Simulation summary

Compound & Case & Method & Remark & Absolute vacuum-level difference between the two surfaces [eV] \\
\hline
4-cation-layer (0001) free-standing slab of La$_{2}$O$_{3}$ in the hexagonal P-3m1 phase & orientation referred to a 3.9 Å × 3.9 Å × 6.1 Å cell, 2×2 periodic cell, after adsorption of 5 HF per 53 Å² on each face & r2SCAN+rVV10 & not checked against measurements; the film left that phase as it relaxed, and what it became depends on the search; the phase may yet survive in DFT; sensitive to the arrangement of H & 0.01 \\
4-cation-layer rutile (P42/mnm) GeO$_{2}$(110) slab in vacuum & (2×1) surface cell of 36 Å², 2 HF adsorbed per side & PBEsol on r2SCAN+rVV10 geometries & not checked against measurements; sensitive to the arrangement of H & 0.00 \\